Computed values

HSE06 hybrid DFT predicts that AgPd5Te (space group P4/mmm) has a volume per atom of 17 A^3/atom.